According to r2SCAN meta-GGA, monoclinic Ta4CN in C2/m, no. 12 has a density of 15.29 g/cm³, an energy above competing phases of 47 meV/atom, a cohesive energy of 8.20 eV/atom and a states at Fermi level of 0.38 per eV per atom.